DFT results

crystal  symmetry  functional  volume [Å³ per atom]
CoTi₂ZrSi₄  #25  DFT (LDA)  14.2